Simulation summary

Task: estimate the harmonic transition-state theory on rev-vdW-DF2 result for Rh(CH2CHCH2)3(a) → Rh(CH2CHCH2)2(a) + CH2CHCH2(a) on hydrogen-precovered rhodium (111) at 5.1 H nm⁻² (surface cell area 1.57 nm²) (remark: this method missed its lab check on clean surfaces' barriers; any barrier to entering the layer is left out; only an estimate, as no saddle converged; may be too fast, as any rise to the separated fragments isn't counted).
Answer: log₁₀ of the reaction probability per gas-surface collision at 300 °C, without blocking by the layer 0.0

Q: What does HSE06 on r2SCAN geometries give for an O atom (bonded to 2 In and 1 Zn; 2.87 Å from the defect) at an O vacancy holding two H (charge 0; as two H on metals; the missing O was bonded to 3 Ga; nearest metals Ga at 1.6 Å, Ga at 2.1 Å, Ga at 2.8 Å, Ga at 2.9 Å and Zn at 3.3 Å) in melt-quenched amorphous InGaZnO4 (quench rate 3 K/ps) (remark: such values missed their lab check; a learned potential made the glass; includes a lasting rearrangement of the glass)?
A: The nuclear quadrupole coupling constant C_Q of ¹⁷O is 4.88 MHz.

Q: What does HISS give for interstitial O2 in a-InGaZnO with In:Ga:Zn = 2:1:1 (site beside a cavity, triplet O2 when q = 0, no metal–O bond at either end, n-type limit with EF at the CBM, vs. O2 gas) (remark: a learned potential made the glass; not checked against measurements, and a related check on crystals missed; without dispersion; one site in one model)?
A: The defect formation energy E^f[X^q] for q = 0 is 0.08 eV, the defect formation energy E^f[X^q] for q = -1 is -0.43 eV and the defect formation energy E^f[X^q] for q = -2 is -0.51 eV.

Q: What does scalar-relativistic PBE0 give for the isolated neutral He–Sn diatomic system (lowest state found, classical two-body scattering using the repulsive portion of V(R), COM collision energy) (remark: not checked against measurements)?
A: The diffusion cross section at 100 eV is 1.78 Å², the diffusion cross section at 300 eV is 0.875 Å², the diffusion cross section at 1000 eV is 0.357 Å² and the diffusion cross section at 3000 eV is 0.132 Å².

Task: estimate the harmonic transition-state theory on r2SCAN+rVV10//rev-vdW-DF2 result for the reaction C2H4* → 2 CH2* on Si-terminated tetragonal MoSi2(112) (remark: the same calculation in rev-vdW-DF2 missed its lab check on barriers).
Answer: base-10 logarithm of the forward reaction rate constant in s⁻¹ at 200 °C -3.9, base-10 logarithm of the forward reaction rate constant in s⁻¹ at 300 °C -0.8, base-10 logarithm of the forward reaction rate constant in s⁻¹ at 400 °C 1.3, lg(k_rev/s⁻¹) at 300 °C, site-normalised, unit coverages -0.6 and log10 of the reaction probability per gas-surface collision at 300 °C -5.1

Task: estimate the GGA-PBEsol result for Si at an interstitial site (Si_i) in w-aluminium nitride (in the lowest-energy configuration along its migration path) (remark: a rival form or path lies close; not checked against measurements).
Answer: V_rel (q = 0) 21.8 Å^3

Q: What does r²SCAN give for non-defect O atom near the interface of a-InGaZn4O7 with an a-HfO2 overlayer (0.6 Å into the amorphous InGaZn4O7 from interface 1, total charge +1, reaction: O-H → H on another O, sought towards the channel's middle) (remark: one path at one site in one model; not checked against measurements)?
A: The ETS − EIS is 0.09 eV, the ETS − EFS is 0.14 eV and the reaction energy (negative = exothermic) is -0.05 eV.

Task: estimate the r2SCAN+rVV10 result for a free-standing (101) film of 8 cation layers cut from polar orthorhombic (Pca21) ZrO2 (polar axis c, with 1 × (F⁻ added on the positive face and O replaced by F on the negative face) per 37 Å² cell) (remark: not checked against measurements).
Answer: mean bond length of F bound to 1 cation (at the polarization's negative face) 1.92 Å, mean Bader charge of F bound to 1 cation (at the polarization's negative face) -0.71 e, avg. O bond length (O CN = 3, negative polar face) 2.13 Å and average Bader charge of 3-fold cation-coordinated oxygen at the negatively polarized surface -1.32 e

Q: What does RPA on r2SCAN's orbitals give for an extra K atom in hydrogenated amorphous carbon (a-C:H) with 36% H (charge +1, mean over cells) (remark: not checked against measurements; the glass is a bond-switching model; a lower path may be missing; from 1 of 2 cells)?
A: The Em − Em(r2SCAN) for migration 10 Å from the lowest site is 0.01 eV.

Q: What does r2SCAN on r2SCAN+rVV10 geometries give for a C atom (bonded to 3 H and Al; one of 2 alike) of intact adsorbed AlHMe2 on β-Si3N4(0001) termination carrying 6.0 NH2 + 6.0 NH per nm² (surface coverage 0.67 nm⁻²)?
A: The C Bader charge (ground state) is -0.68 e, the Bader charge on C in the core-hole state, including the charge of the hole is -1.34 e, the Bader electron gain ΔN of the adsorbate in response to core ionization (overestimates the transferred charge) is 0.08 and the spread of the C 1s initial-state shifts across like atoms (highest minus lowest) is 0.08 eV.

Task: estimate the r2SCAN + Boltzmann transport result for orthorhombic WAlB (tungsten aluminium boride) in Cmcm, orthorhombic (remark: this method missed its lab check).
Answer: λa at 295 K, electron mean free path from (ρλ)_a/ρph,a 12.0 nm, b-axis electron mean free path at 295 K, ρλ/ρph 9.52 nm, electron mean free path λ along c at 295 K, from the ρλ product and the phonon-limited resistivity 11.9 nm, current-weighted electron MFP along a at 295 K 13.8 nm, current-weighted electron mean free path along the b axis at 295 K 10.5 nm and c-axis electron mean free path at 295 K (current-weighted average) 13.9 nm

Task: estimate the r2SCAN-D4//ωB97X-D3(BJ) result for the gas-phase ion-pair formation e⁻ + SiMe2(OSiH3) → SiMe(OSiH3)⁺ + CH3⁻ + e⁻ (remark: not checked against measurements).
Answer: minimum energy thermochemically required for the reaction at 0 K 10.22 eV